Simulation summary

Calculations on La$_{2}$YMg$_{5}$ (space group I4/mmm) with DFT-r2SCAN yield a La 5d projected DOS at the Fermi level (states/eV per La atom) of 1.36, a La 4f projected DOS at the Fermi level (states/eV per La atom) of 0.14 and an Y 4d projected DOS at the Fermi level (states/eV per Y atom) of 1.57. Calculations on C$_{2}$H$_{6}$Ag$_{2}$N$_{12}$ (space group C2/c) with r2SCAN+rVV10 yield a C$_{46}$ of -5.2 GPa. With r2SCAN+rVV10, we obtain for Fr4H2S (space group I-42d) an average Bader volume per Fr atom of 44.3 Å³, an average Bader volume per H atom of 21.5 Å³ and an average Bader volume per S atom of 39.3 Å³. With DFT-HSE06, we obtain for Ag2BiAsS4 (space group Imma) a calculated smallest valence-to-conduction band separation at the same k-point of 1.57 eV, a calculated band gap with SOC of 0.57 eV and a calculated minimum vertical band gap in the presence of SOC of 1.51 eV. Calculations on Ca$_{2}$LaAu$_{2}$ (space group Pmmn) with DFT-r2SCAN yield a width of the hyperbolic region of 0.00 eV and an interband ε$_{2}$ averaged over 800–2500 nm of 34. Calculations on CaLa$_{3}$Mg (space group C2/m) with DFT-r2SCAN yield an E$_{form}$ of -0.02 eV atom⁻¹. As measured, CsB3O5 (P212121) has an optical gap of 7.42 eV (absorption edge). Calculations on CsB$_{3}$O$_{5}$ (space group P2$_{1}$2$_{1}$2$_{1}$) with DFT-r2SCAN yield a calculated smallest valence-to-conduction band separation at the same k-point of 6.15 eV. Calculations on ZnMnAl$_{4}$Se$_{8}$ (space group C2) with DFT-r2SCAN yield a logarithmic derivative of the magnetic moment with respect to volume of 0.04 and a bulk modulus under hydrostatic loading of 41.8 GPa. With DFT-r2SCAN, we obtain for Mg2AgGaAl (space group P21/m) a C$_{46}$ of 5.5 GPa. With DFT-r2SCAN, we obtain for Ba$_{3}$Fe$_{2}$O$_{5}$Te (space group P4/mmm) a T$_{N}$ of 517 K, a magnetic ordering temperature in the mean-field approximation of 1060 K, a Curie–Weiss θ of -1110 K, a magnon band width of 115 meV, a maximum spin wave speed c$_{max}$ of 41 km/s and a minimum spin-wave velocity of 8.0 km/s. With DFT-r2SCAN, we obtain for Fr$_{2}$KCuF$_{6}$ (space group Fm$\bar{3}$m) a Cu-site μ$_{spin}$ magnitude (incl. SOC) of 1.21 μ_B. With DFT-r2SCAN, we obtain for KTl$_{2}$ZnF$_{5}$ (space group Immm) an electron DOS mass m$_{de}$ of 1.6 m_e, an effective density of states in the conduction band at 300 K of 5.3e+19 cm⁻³, an energy offset of the second conduction band from the first of 0.05 eV, a valence-band hole effective mass of 2.0 m_e, a hole density-of-states effective mass of 4.1 m_e and an effective density of states in the valence band at 300 K of 2.1e+20 cm⁻³. Calculations on La$_{5}$Al$_{2}$Sn$_{5}$ (space group C2/m) with DFT-r2SCAN yield a shear elastic modulus of 29.7 GPa, an elastic modulus of 75.7 GPa, a Poisson's ratio (μ) of 0.28, a crystallographic density D$_{x}$ of 6.24 g cm⁻³, a bulk modulus under hydrostatic loading of 54.5 GPa and a universal anisotropy of 1.6. With r2SCAN shifted to the HSE06 gap, we obtain for Sc$_{2}$SnSe$_{4}$ (space group Cmcm) a calculated E$_{onset}$ − E$_{g}$ of 0.61 eV, a direct-transition absorption onset at α = 10 × 10⁴ cm⁻¹ of 2.53 eV, an α at 589 nm (direct transitions only) of 2.5 per μm and a limiting efficiency of a 0.5-micrometre-thick solar cell based on the direct absorption spectrum of 15.8 %. With r2SCAN+rVV10, we obtain for AgMn$_{2}$InTe$_{4}$ (space group I$\bar{4}$2m) an electron DOS mass m$_{de}$ of 0.74 m_e, an effective density of states in the conduction band at 300 K of 1.6e+19 cm⁻³, an energy of the next same-spin conduction band above the lowest conduction band of 0.60 eV, a valence-band hole effective mass of 1.6 m_e, a hole density-of-states effective mass of 4.1 m_e and an effective density of states in the valence band at 300 K of 2.1e+20 cm⁻³. With DFT-r2SCAN, we obtain for Ca$_{2}$Rh$_{2}$ZnSn$_{3}$ (space group Cm) a ħω_p (intraband, unscreened) of 4.14 eV, a minimum unscreened ħω_p over polarizations of 3.47 eV, a lowest-energy plasmon of 13.08 eV, a LSPR quality factor −ε′/ε″ (λ = 633 nm) of 0.10, a solar energy absorption of an opaque layer of 43 % and a visible transmittance T$_{vis}$ at a film thickness of 10 nm of 35 %. With r2SCAN shifted to the HSE06 gap, we obtain for CdZnO$_{2}$ (space group R3m) a calculated E$_{onset}$ − E$_{g}$ of 0.00 eV, a direct-transition absorption onset at α = 10 × 10⁴ cm⁻¹ of 1.92 eV, an α at 589 nm (direct transitions only) of 11 per μm and a limiting efficiency of a 0.5-micrometre-thick solar cell based on the direct absorption spectrum of 32.8 %. Calculations on Cu2TeSeS2 (space group Cmc21) with DFT-r2SCAN yield an E$_{form}$ of -0.12 eV atom⁻¹. With DFT-r2SCAN, we obtain for Mg$_{4}$Pt$_{5}$Zn (space group P4/mmm) a real part of the dielectric function at 633 nm of -9.5 and an imaginary permittivity ε″ at 633 nm of 17. With DFT-r2SCAN, we obtain for Na$_{4}$CaSi$_{2}$Se$_{6}$ (space group C2) an energy above the ground-state hull of 0.0 meV per atom, an E$_{coh}$ of 3.65 eV atom⁻¹ and a crystallographic density D$_{x}$ of 3.41 g cm⁻³. With DFT-r2SCAN, we obtain for BaPoTeO6 (space group P312) an energy above the ground-state hull of 26 meV per atom, an E$_{coh}$ of 4.25 eV atom⁻¹, a crystallographic density D$_{x}$ of 6.10 g cm⁻³ and a formation energy per atom including spin-orbit coupling of -1.551 eV atom⁻¹. With r2SCAN+rVV10, we obtain for K$_{3}$LiU$_{2}$Se$_{6}$ (space group C2/m) a U atomic magnetic moment μ(U) of 2.04 μ_B. With DFT-HSE06, we obtain for Sr$_{2}$FeGeO$_{6}$ (space group Fm$\bar{3}$m) a max abs(m) in Fe atomic spheres of 3.61 μ_B. With DFT-r2SCAN, we obtain for NiAu2Zn2 (space group C2/m) a distance between the nearest nickel and zinc atoms of 2.61 Å and a distance between the nearest gold and zinc atoms of 2.62 Å. With DFT-r2SCAN, we obtain for WPd$_{6}$Cu (space group P4/mmm) an electric field gradient (EFG) V$_{zz}$ at tungsten nuclei of -6.89 ×10²¹ V/m², an asymmetry parameter of the electric field gradient at W of 0.00, an electric field gradient (EFG) V$_{zz}$ at copper nuclei of 0.79 ×10²¹ V/m², an asymmetry parameter of the electric field gradient at Cu of 0.00, a magnitude of e²qQ/h at the Cu site of 4.20 MHz and a highest Cu NQR frequency of 2.10 MHz. With r2SCAN+rVV10, we obtain for La3PSe2 (space group Immm) a position of the reflectivity dip of 660 nm and a reflectivity at the dip of 7 %. Calculations on Pb$_{15}$TiO$_{17}$ (space group Pmm2) with r2SCAN+rVV10 yield an electric field gradient (EFG) V$_{zz}$ at titanium nuclei of -2.18 ×10²¹ V/m², an asymmetry parameter of the electric field gradient at Ti of 0.65, a magnitude of e²qQ/h at the Ti site of 13.0 MHz and a highest Ti NQR frequency of 2.67 MHz. Calculations on V$_{2}$Cr$_{8}$Fe (space group C2/m) with DFT-r2SCAN yield an occupation n_3d per V atom of 3.9, a mean energy of the filled vanadium 3d states measured from the Fermi level of -1.54 eV, an occupation n_3d per Cr atom of 5.1, a mean energy of the filled chromium 3d states measured from the Fermi level of -2.30 eV, an occupation n_3d per Fe atom of 6.6 and a mean energy of the filled iron 3d states measured from the Fermi level of -3.71 eV. With DFT-r2SCAN, we obtain for iridium-193 Mössbauer spectra of Sc$_{6}$IrGa$_{3}$ (space group P2$_{1}$/m) an Ir Mössbauer isomer shift with respect to iridium metal of 1.77 mm/s. With DFT-r2SCAN, we obtain for TiV$_{2}$Sb (space group P4$_{2}$/mmc) a volume per atom of 16.1 Å^3/atom. Calculations on K$_{2}$PdBr$_{4}$ (space group P4/mmm) with r2SCAN+rVV10 yield a magnitude of e²qQ/h at the Br site of 271 MHz and a highest Br NQR frequency of 136 MHz. Calculations on Sr$_{2}$Pt$_{4}$Zn$_{3}$Si (space group P$\bar{4}$m2) with DFT-r2SCAN yield an average Bader volume per Sr atom of 17.7 Å³, an average Bader volume per Pt atom of 25.3 Å³, an average Bader volume per Zn atom of 13.7 Å³ and an average Bader volume per Si atom of 14.2 Å³.